Computed values

When a neutral Ta vacancy (site 2 of 3) in Ta3Nb3W2C4 (space group P3m1) (48-atom cell) is calculated with DFT-r2SCAN, the electronic DOS in a window of about ±0.4 eV centered on the Fermi energy is 0.407 states/eV per atom.
We ran DFT-PBEsol on a (100)-oriented monoclinic RbCrI₃ surface (space group C2/m) (6.8 Å slab) and found that its γ_surf is 0.08 J/m2.
When a neutral Zr vacancy in HfZr2B6 (space group P-31m) (27-atom cell, from the pure elements) is calculated with DFT (LDA) (remark: doubtful: it includes the strain energy of another functional's geometry), the ΔE_f is 6.33 eV.
We ran DFT (LDA) on a neutral gold self-interstitial (Auᵢ) in trigonal AuInBi (space group P3m1) (36-site supercell) and found that its electronic DOS in a window of about ±0.4 eV centered on the Fermi energy is 0.394 states/eV per atom.